BLYP predicts that namansilite (NaMnSi₂O₆) (spins ferromagnetic) has a total magnetic moment per atom of 0.4 μ_B/atom. MS2 predicts that Ni₂AuAl [F4̄3m] (on the lattice of Ni2AuSn) has a total magnetic moment per atom of 0.2 μ_B/atom. MS1 gives Gd2CN2O2 [P-3m1] (+0.75% biaxial strain in the (0001) plane) a total magnetic moment per atom of 2.0 μ_B/atom. MS-PBEl predicts that TiMn₂Pt [P4/mmm] (spins parallel) has a total magnetic moment per atom of 1.5 μ_B/atom. GGA-PBEsol gives Fe5In [P4/mmm] (remark: doubtful) a total magnetic moment per atom of 1.8 μ_B/atom. r²SCAN gives W₂CoPt₄Cu [P4/mmm] a total magnetic moment per atom of 0.4 μ_B/atom. HSE predicts that Co₄FePtNi₁₂ [P1̄] (+1% uniaxial strain along [100]) has a total magnetic moment per atom of 1.2 μ_B/atom. LDA (VWN) predicts that HoSCl [Pmmn] (at 2 GPa) has a total magnetic moment per atom of 1.3 μ_B/atom. MS0 predicts that Mn2Cd5Ga [Pbam] has a total magnetic moment per atom of 1.0 μ_B/atom. GGA-PBEsol predicts that Pu₅Si₃ [I4/mcm] has a total magnetic moment per atom of 3.4 μ_B/atom. GGA-PBEsol predicts that Nb₃Co₃Ge₂Si [P6̄2m] (on the lattice of Nb3Ru3Ge2Si) has a total magnetic moment per atom of 0.2 μ_B/atom. HSE gives K₄NiP₂ [R3̄m] (remark: not the ground state) a total magnetic moment per atom of 0.3 μ_B/atom. rev-vdW-DF2 gives CuP₂CrSe₆ [C2] a total magnetic moment per atom of 0.3 μ_B/atom. GGA-PBEsol gives BaCrMoO₆ [Cm] (on the lattice of CaCrMoO6) a total magnetic moment per atom of 0.2 μ_B/atom. MS-B86bl gives NdCu₂GeP [I4mm] a total magnetic moment per atom of 0.7 μ_B/atom. GGA-PBEsol predicts that NiPd₂Fe [P4/mmm] (+2% biaxial strain in the (001) plane, other dimensions held) has a total magnetic moment per atom of 1.1 μ_B/atom.